{"formula": "GaInS2", "sg": "R3m", "case": "Ge_Ga, 1 in 7", "xc": "PBE+D3(BJ)", "substitution energy [eV]": 1.63}
{"formula": "HgCdSe2", "sg": "P3m1", "xc": "PET-OMat-S (machine-learned potential)", "volume [Å³/atom]": 30.4}
{"formula": "ZnCd2MgSe4", "sg": "I-4", "xc": "GGA-PBEsol", "remark": "doubtful", "static dielectric constant": 9.8}
{"formula": "WSeTe", "sg": "P-6m2", "case": "Cr_W (next to 6 Se), 1 in 8", "xc": "rev-vdW-DF2", "remark": "doubtful", "substitution energy [eV]": 0.45}
{"formula": "BeGeAs2", "sg": "R3m", "case": "(11-20) slab, 5.7 Å film", "xc": "rev-vdW-DF2", "work function [eV]": 5.48}
{"formula": "W6Re", "sg": "C2/m", "case": "V substituting for W (next to 2 Re and 6 W), 8.33% V", "xc": "GGA-PBEsol", "density of states within about 0.4 eV of the Fermi level [states/eV per atom]": 0.618}
{"formula": "LiNH2O3", "sg": "P2_1/c", "xc": "rev-vdW-DF2", "remark": "doubtful", "mean electron effective mass [m_e]": 7.74}
{"formula": "delta-WN", "sg": "P-6m2", "case": "(11-20) surface, 7.2 Å film", "xc": "GGA-PBE", "density of states within about 0.2 eV of the Fermi level [states/eV per atom]": 0.638}